Calculated properties

Compound & Case & Method & Remark & r(Y_attacked–O_leaving) [Å] & Y–N distance (attacked atom to the molecule's N) [Å] & N(molecule)–H(transferred) distance [Å] & O···H distance (leaving atom to transferred atom) [Å] \\
\hline
amorphous Y2O3 & reaction Y-O + NH3 → Y-NH2 + H-O of one molecule with one Y-O bond, at one 2.33 Å bond picked for a low product, with the attacked Y bonded to 7 O, and the leaving O to 4 Y at angles of 103°, 132° and 139° to the bond, in the product & r2SCAN+rVV10 & a learned potential made the glass; other bonds change too & 5.82 & 2.50 & 5.72 & 1.01 \\